Computed values

Task: estimate the r2SCAN+rVV10 result for a single In adatom on Ru(0001) (remark: the program warned about an electronic state).
Answer: adatom–Ru bond length (shortest) at the lowest-barrier diffusion transition state 2.68 Å, vertical distance above the clean surface's outermost atom at the saddle of the minimum-barrier hop 2.28 Å, Bader charge at the transition state of the lowest-barrier hop 0.38 e and adatom spin moment magnitude (Hirshfeld) at the lowest-barrier hopping saddle point 0.00 Bohr magnetons